Q: What does r2SCAN+rVV10 give for a surface Y atom (bonded to 5 O, and to O of the adsorbate; 0.8 Å below the adsorbate-free surface's top heavy atom; one of 2 alike) beside reacted EtOH (split into C2H5O (on Y) and H (on O)) on bare (111) slab of bixbyite-phase Y2O3 (coverage 0.52 per nm²) (remark: other products may be lower)?
A: The smallest bond length d(Y–O) is 2.17 Å, the largest bond length d(Y–O) is 2.45 Å and the d(Y–O_ads) is 2.40 Å.